First-principles data

Calculations on the band of the rock of CH3 bonded to Si (mixed with the wag of SiH2 bonded to C and Si; the higher in wavenumber of 2 such; 2 modes per cell) at the reacting site before the step SiH2CH3* → SiH* + CH4(g) (at two bonded surface atoms (Si-SiH2CH3 and Si-H)) on otherwise H-covered Si(110) (1.3 nm² cell) with rev-vdW-DF2 yield a harmonic wavenumber (intensity-weighted mean) of 847 cm-1.

With GGA-PBEsol, we obtain for the band of the skeletal bend at Si bonded to C and three O (mixed with the antisymmetric Si-O stretch of O bonded to C and Si; one mode per cell) at the reacting site after the step O-H* + Si(nPr)(OMe)3 → O-Si(nPr)(OMe)2* + MeOH on a-SiO₂ (4.1 OH/nm²) (in-plane cell area of 1.5 nm²) (remark: such values missed their lab check in r2SCAN+rVV10; one small patch, and a learned potential made the glass; the product may have lower forms) a harmonic wavenumber of 804 cm-1.

With r²SCAN, we obtain for the Hᵢ-F_{O} complex in monoclinic HfO₂ (charge 0, at a 3-fold site of O, C1 symmetry, local vibrational mode: the highest of 3) a harmonic wavenumber of 1441 cm-1 and a harmonic wavenumber (D in place of the defect's H) of 1035 cm-1.

Calculations on the band of the symmetric Mo-O stretch of O bonded to Mo and Ru (one mode per cell) at the reacting site after the step MoO2Cl2 → MoO2Cl* + Cl* on clean Ru(0001) (in-plane cell area of 1.0 nm²) with GGA-PBEsol (remark: such values missed their lab check in r2SCAN+rVV10; the product may have lower forms) yield a harmonic wavenumber of 774 cm-1.

Calculations on gaseous As(SH) (name: (sulfanyl)arsenic) with ωB97X-D3(BJ) yield a harmonic wavenumber (mode 1 of 3 in ascending order) of 430 cm-1, a harmonic wavenumber (mode 2 of 3 in ascending order) of 717 cm-1 and a harmonic wavenumber (mode 3 of 3 in ascending order) of 2732 cm-1.

With ωB97X-D3(BJ), we obtain for gaseous SeCl(SH)⁻ (doublet, anion of: chloro(sulfanyl)selenium) a harmonic wavenumber (mode 1 of 6 in ascending order) of 60 cm-1, a harmonic wavenumber (mode 2 of 6 in ascending order) of 154 cm-1, a harmonic wavenumber (mode 3 of 6 in ascending order) of 263 cm-1, a harmonic wavenumber (mode 4 of 6 in ascending order) of 360 cm-1, a harmonic wavenumber (mode 5 of 6 in ascending order) of 775 cm-1 and a harmonic wavenumber (mode 6 of 6 in ascending order) of 2710 cm-1.

With rev-vdW-DF2, we obtain for the band of the umbrella of SiH3 bonded to Si (2 modes per cell) at the reacting site after the step Si2H6(g) → SiH3* + SiH3* (at the two atoms of one dimer (bare Si and bare Si)) on otherwise H-covered Si0.25Ge0.75(001)-2×1 (2.5 nm² cell) (remark: the product may have lower forms) a harmonic wavenumber (intensity-weighted mean) of 827 cm-1.

With HSE, we obtain for the Fᵢ-P_{Ge} complex in Ge (at the measured lattice, charge 0, C3v symmetry, local vibrational mode: the 2nd highest of 2, shared by the defect's F and P) (remark: the cell may be too small) a harmonic wavenumber (64-site cell, one k-point) of 314 cm-1.

Calculations on gaseous CCl2Br⁻ (singlet, anion of: bromodichloromethyl radical) with ωB97X-D3(BJ) yield a harmonic wavenumber (mode 1 of 6 in ascending order) of 191 cm-1, a harmonic wavenumber (mode 2 of 6 in ascending order) of 198 cm-1, a harmonic wavenumber (mode 3 of 6 in ascending order) of 294 cm-1, a harmonic wavenumber (mode 4 of 6 in ascending order) of 498 cm-1, a harmonic wavenumber (mode 5 of 6 in ascending order) of 575 cm-1 and a harmonic wavenumber (mode 6 of 6 in ascending order) of 575 cm-1.

Calculations on the band of the bend of NH bonded to three Al (the 3rd highest in wavenumber of 3 such; 2 modes per cell) at the reacting site after the step N-H* + HfCl4 → N-HfCl3* + HCl on saturated AlN(101̄0) with one Al–NH₂ bond per topmost Al and one N–H bond per topmost N (in-plane cell area of 0.9 nm²) with rev-vdW-DF2 (remark: the product may have lower forms) yield a harmonic wavenumber (intensity-weighted mean) of 914 cm-1.

With ωB97X-D3(BJ), we obtain for gaseous CF2 (name: difluorocarbene) a harmonic wavenumber (mode 1 of 3 in ascending order) of 676 cm-1, a harmonic wavenumber (mode 2 of 3 in ascending order) of 1150 cm-1 and a harmonic wavenumber (mode 3 of 3 in ascending order) of 1258 cm-1.

Calculations on gaseous PtF3⁻ (singlet, anion of: platinum trifluoride) with ωB97X-D3(BJ) yield a harmonic wavenumber (mode 1 of 6 in ascending order) of 97 cm-1, a harmonic wavenumber (mode 2 of 6 in ascending order) of 194 cm-1, a harmonic wavenumber (mode 3 of 6 in ascending order) of 202 cm-1, a harmonic wavenumber (mode 4 of 6 in ascending order) of 527 cm-1, a harmonic wavenumber (mode 5 of 6 in ascending order) of 541 cm-1 and a harmonic wavenumber (mode 6 of 6 in ascending order) of 579 cm-1.

With rev-vdW-DF2, we obtain for the band of the Si-H stretch of SiH bonded to two Ge and Si (one mode per cell) at the reacting site after the step SiH4(g) → SiH3* + H* (at the two atoms of one dimer (bare Si and bare Si)) on clean Si0.5Ge0.5(001)-2×1 (2.5 nm² cell) (remark: the product may have lower forms) a harmonic wavenumber of 2069 cm-1.

With HSE06 at r2SCAN's lattice, we obtain for interstitial O in InGaZnO4 (P2/m) (Ga and Zn ordered in rows, charge 0, C1 but nearly Cs symmetry, local vibrational mode: the only one, mainly a stretch of O-O) (remark: its lab check passed, but had no case like this) a harmonic wavenumber of 1081 cm-1.

Calculations on the Hᵢ-Ga_{Si} complex in 4H-SiC (4H polytype, charge 0, C1 symmetry, local vibrational mode: the highest of 3, mainly a stretch of C-H) with RPBE at r2SCAN's lattice (remark: rough, as the stretch pulls hard on its neighbours) yield a harmonic wavenumber of 2834 cm-1.

Calculations on gaseous TiI3⁻ (triplet, anion of: titanium triiodide) with ωB97X-D3(BJ) yield a harmonic wavenumber (mode 1 of 6 in ascending order) of 35 cm-1, a harmonic wavenumber (mode 2 of 6 in ascending order) of 40 cm-1, a harmonic wavenumber (mode 3 of 6 in ascending order) of 62 cm-1, a harmonic wavenumber (mode 4 of 6 in ascending order) of 130 cm-1, a harmonic wavenumber (mode 5 of 6 in ascending order) of 271 cm-1 and a harmonic wavenumber (mode 6 of 6 in ascending order) of 291 cm-1.

With ωB97X-D3(BJ), we obtain for gaseous AsFCl (name: chlorofluoroarsenic) a harmonic wavenumber (mode 1 of 3 in ascending order) of 221 cm-1, a harmonic wavenumber (mode 2 of 3 in ascending order) of 439 cm-1 and a harmonic wavenumber (mode 3 of 3 in ascending order) of 697 cm-1.

With PBEsol at r2SCAN's lattice, we obtain for the P_{Si}-Mg_{Si} complex in β-Si₃N₄ (charge -1, C1 symmetry, local vibrational mode: the 2nd highest of 4 found about its light atoms, mostly of atoms other than the defect's P) (remark: further local modes may be missing) a harmonic wavenumber of 1182 cm-1.

Calculations on the band of the antisymmetric Mg-F stretch of F bonded to three Mg (mixed with the motion of the slab's own bonds; 15 modes per cell) on fluorinated MgO(111), with 13.1 bridging F per nm² (in-plane cell area of 0.9 nm²) with r2SCAN+rVV10 (remark: such values missed their lab check in r2SCAN+rVV10) yield a harmonic wavenumber (intensity-weighted mean) of 414 cm-1.

Calculations on the Hᵢ-Ga_{Al} complex in corundum (Al₂O₃) (charge +1, C1 symmetry, local vibrational mode: the 3rd highest of 3, a bend or wag of H across its bond to O) with r²SCAN (remark: may lie within the host's longitudinal optical band) yield a harmonic wavenumber of 929 cm-1 and a harmonic wavenumber (¹⁸O in place of ¹⁶O at an O 0.99 Å from the defect's H) of 924 cm-1.

Calculations on the Hᵢ-Si_{Zr} complex in m-ZrO₂ (charge +1, C1 symmetry, local vibrational mode: the highest of 6, mainly a stretch of O-H) with RPBE at r2SCAN's lattice (remark: rough, as the stretch pulls hard on its neighbours) yield a harmonic wavenumber of 3172 cm-1.